{"compound": "Pb5CdSe3Te3", "space_group": "P3m1", "method": "CAM-B3LYP", "theoretical direct gap Eg,dir [eV]": 3.285}
{"compound": "Sc₄AsTeSeS", "space_group": "P2/m", "method": "PBEsol", "V/N [A^3/atom]": 20.1}